1. rhombohedral Ca2Rh3As (R-3m, rhombohedral), -0.5% biaxial strain in the (0001) plane: HSE06 (remark: without LO-TO splitting) highest zone-center phonon 273 cm⁻¹